monoclinic YScGaN₃ (space group Pm), in the YScAlN₃ lattice
functional: r2SCAN
CBM effective mass: 0.39 m_e

trigonal ordered Cd₀.₂Zn₀.₈S (space group P3m1), (0001) biaxial strain, ε = +1%
functional: PBE
CBM effective mass: 0.19 m_e

monoclinic ordered Hf₀.₇₅Ti₀.₂₅S₂ (space group P2/m)
functional: PBE+D3(BJ)
remark: doubtful
CBM effective mass: 0.67 m_e

AlBN2 (space group P-4m2), -2% biaxial strain in the (100) plane
functional: PBE
CBM effective mass: 0.43 m_e

tetragonal Cu₂HgI₄, uniaxial strain ε = -1.2% along [110]
functional: GFN1-xTB (tight binding)
CBM effective mass: 0.22 m_e

tetragonal HfGeO₄ (space group P4̄m2)
functional: LDA+U
CBM effective mass: 0.25 m_e

β-Si3N4 (space group P63/m), +1.5% uniaxial strain along [0001], other dimensions held
functional: GFN1-xTB (tight binding)
CBM effective mass: 1.32 m_e
lab value: Si3N4 (amorphous): electron mass = 0.5 m_e (film, approximate value)

tetragonal ScYN₂ (space group P4/mmm)
functional: LAK
remark: doubtful
CBM effective mass: 0.25 m_e

SnMgO2 (space group P21/m), -1% biaxial strain in the (001) plane
functional: PBEsol
CBM effective mass: 0.62 m_e

trigonal ScInAl₂O₆ (space group P3̄m1), external pressure of 3 GPa
functional: TPSS
CBM effective mass: 0.43 m_e

Hf2ZrS6 (space group P-3m1)
functional: PBE+D3(BJ)
CBM effective mass: 0.60 m_e

α-quartz SiO₂ (space group P3₂21)
functional: PBE
remark: doubtful: the differences between the cells may be largely numerical noise or rounding
CBM effective mass: 0.54 m_e
lab value: SiO2 (amorphous): electron mass = 0.5 m_e (film, tunnelling effective mass, thermally grown thin oxide, Fowler-Nordheim tunnelling)

rhombohedral ordered PbS₀.₂₅Se₀.₅Te₀.₂₅ (space group R3m), (0001) in-plane biaxial strain of +1%, no out-of-plane cell relaxation
functional: LDA
remark: doubtful
CBM effective mass: 0.12 m_e

rhombohedral ordered In₀.₅Ga₀.₅AlO₃ (space group R3)
functional: PBE
CBM effective mass: 0.31 m_e

tetragonal Y₂ReO₅ (space group P4/n)
functional: PBE
CBM effective mass: 0.90 m_e

orthorhombic Ti₂N₂O (space group Cmc2₁)
functional: r2SCAN
CBM effective mass: 0.92 m_e